Calculated properties

tetragonal LaRh$_{2}$Si$_{2}$ (I4/mmm); r2SCAN+rVV10; formation energy from the elements: -1.1 eV per atom
monoclinic Na$_{2}$SnTeO$_{6}$ (P2$_{1}$/c); r2SCAN+rVV10; formation energy from the elements: -1.7 eV per atom
orthorhombic MnICl (Pmmn); r2SCAN+rVV10; formation energy from the elements: -1.2 eV per atom
RaAuAs (Cmcm); r2SCAN+rVV10; formation energy from the elements: -0.9 eV per atom
orthorhombic Ba$_{2}$Pd$_{2}$Al (Fdd2); r²SCAN; formation energy from the elements: -0.6 eV per atom
hexagonal CsPd$_{3}$Bi$_{2}$ (P6/mmm); r2SCAN+rVV10; formation energy from the elements: -0.2 eV per atom
rhombohedral K$_{2}$CuScCl$_{6}$ (R3); rev-vdW-DF2; formation energy from the elements: -1.9 eV per atom
A15 Ti3Hg (Pm-3n); r2SCAN+rVV10; formation energy from the elements: -0.2 eV per atom
monoclinic Mg$_{2}$CoNi$_{2}$Si (C2/m); r²SCAN; formation energy from the elements: -0.3 eV per atom
tetragonal LaMgSnSb (P4/nmm); r²SCAN; formation energy from the elements: -0.8 eV per atom
cubic LiRuGa$_{2}$ (Fm-3m); r2SCAN+rVV10; formation energy from the elements: -0.4 eV per atom
Sr2RhTaO6 (P21/c); r2SCAN+rVV10; formation energy from the elements: -2.8 eV per atom
cubic Li$_{2}$MgPt (Fm-3m); GGA-PBE; formation energy from the elements: -0.5 eV per atom
CaPbCl4 (C2/m); vdW-DF-cx; formation energy from the elements: -1.9 eV per atom
rhombohedral Ag$_{2}$TaSbO$_{6}$ (R-3); r2SCAN+rVV10; formation energy from the elements: -1.7 eV per atom
tetragonal BaZrN$_{2}$ (P4/nmm); r2SCAN+rVV10; formation energy from the elements: -1.6 eV per atom
rhombohedral ScZrN$_{2}$ (R-3m); HSE; formation energy from the elements: -2.0 eV per atom
cubic PdBi$_{2}$ (Fm-3m); r2SCAN+rVV10; formation energy from the elements: -0.2 eV per atom
orthorhombic MgCoAlO$_{4}$ (Imma); r²SCAN; formation energy from the elements: -2.5 eV per atom
trigonal ThAlSi$_{2}$ (P-3m1); r²SCAN; formation energy from the elements: -0.5 eV per atom
orthorhombic ZnSnAs$_{2}$P$_{12}$ (Pnma); r²SCAN; formation energy from the elements: -0.1 eV per atom
hexagonal Ba$_{3}$MgS$_{3}$Cl$_{2}$ (P6$_{3}$/mcm); r2SCAN+rVV10; formation energy from the elements: -2.4 eV per atom
tetragonal HfGaSb (P4/nmm); r²SCAN; formation energy from the elements: -0.4 eV per atom
tetragonal KLiPt (P4/nmm); r2SCAN+rVV10; formation energy from the elements: -0.1 eV per atom